Calculated properties

DFT (PBEsol) run on Nb4Pd (C2/m) finished: lowest optical phonon at the zone centre (negative if imaginary) = 79.48 cm⁻¹
r2SCAN meta-GGA run on Mo2Co3Ni (P-6m2) finished: formation energy = 0.27 eV per atom
r2SCAN meta-GGA run on Cd3Sn3Se2Te4 (C2/m) finished: mean distance from the Cd site to its 6 nearest neighbours = 3.002 Å
HSE06 hybrid DFT run on NaBrF2 (P63/mmc), at 12 gigapascals finished: volume = 14.5 Å³ per atom
r2SCAN meta-GGA run on KTl2TaSe4 (I-42m) finished: volume = 31.9 Å³ per atom
HSE06 hybrid DFT run on Ag2SnGeBr6 (R3) finished: theoretical band gap = 3.59 eV
HISS run on Mg6HgSe3Te4 (R3m) finished: theoretical smallest direct gap = 1.919 eV, hole mass (harmonic mean over directions) = 0.306 m_e
DFT (PBEsol) run on Os3As2 (P-3m1) finished: density = 15.67 g/cm³, mean distance to the nearest neighbour = 2.448 Å, lattice constant a = 4.024 Å, lattice constant c = 5.446 Å, mean distance from the Os site to its first shell of neighbours = 2.499 Å
DFT (PBEsol) run on InGa3P4 (R3m) finished: lowest optical phonon at the zone centre (negative if imaginary) = 50.96 cm⁻¹
DFT (PBEsol) run on C14 Laves phase Na2K finished: density of states within about 0.4 eV of the Fermi level = 0.564 states/eV per atom, shear modulus (Hill average) = 3.06 GPa, Young's modulus (Hill average) = 7.86 GPa, elastic constant C11 = 10.50 GPa, elastic constant C12 = 4.27 GPa, elastic constant C13 = 3.38 GPa
rVV10 run on 2H-NbSe2, +3% [1-100]/[0001] shear strain finished: lowest optical phonon at the zone centre (negative if imaginary) = 14.98 cm⁻¹
HSE06 hybrid DFT run on InGaS2 (Pmn21), -2.4% strain applied along the [010] axis finished: theoretical smallest direct gap = 2.964 eV
DD-r2SCANH run on BaSn2F6 (Immm) finished: theoretical smallest direct gap = 6.335 eV
DFT (PBEsol) run on Cd3ZnSe3Te (P3m1) finished: formation energy = -0.53 eV per atom
r2SCAN meta-GGA run on K2PbTiTe4 (P2/m) finished: formation energy = -0.90 eV per atom
GAM run on gamma-TiCu, -1.2% biaxial strain parallel to (100) finished: lowest optical phonon at the zone centre (negative if imaginary) = 191.7 cm⁻¹